- As2 Ga1 In1 (R-3m), (11-20) slab, thickness t = 9.6 Å: SG4 (remark: doubtful: it includes the strain energy of another functional's geometry) surface energy 0.5 J/m2
- Al1 Cr4 Te8 (F-43m), (001) slab, thickness t = 11.1 Å: PBEsol surface energy 0.3 J/m2
- Sn1 Ti2 Zn1 (I4/mmm), (100) slab, thickness t = 8.0 Å: rVV10 (remark: doubtful: it includes the strain energy of another functional's geometry) surface energy 1.5 J/m2
- N2 Y3 (R-3m), (11-20) slab, thickness t = 6.9 Å: PBEsol surface energy 1.5 J/m2
- Ag1 Au8 Pd2 (C2/m), (110) slab, thickness t = 7.8 Å: EAM (force field) surface energy 1.3 J/m2
- Ir1 Te5 (C2/m), (010) slab, thickness t = 10.2 Å: MS1 (remark: doubtful: it includes the strain energy of another functional's geometry) surface energy 0.6 J/m2
- Sn5As4P (I4/mmm), (100) surface, 8.0 Å film: LDA (remark: doubtful: it includes the strain energy of another functional's geometry) surface energy 0.7 J/m2
- Cu1 Hf1 Pt2 (Pmmn), (100) slab, thickness t = 9.1 Å: PBEsol surface energy 1.9 J/m2
- Pb5 S2 Se1 Te2 (C2/m), (010) slab, thickness t = 6.5 Å: PET-OMAD-S (machine-learned potential) surface energy 0.6 J/m2
- BeHfSi (P63/mmc), (11-20) surface, 7.4 Å film: r2SCAN surface energy 2.4 J/m2
- Co3 Mn3 Si2 (R3m), (11-20) slab, thickness t = 9.8 Å: r2SCAN surface energy 1.9 J/m2
- Ga1 La5 Se4 (I4/m), (100) slab, thickness t = 14.4 Å: r2SCAN+D4 (remark: doubtful: it includes the strain energy of another functional's geometry) surface energy 1.0 J/m2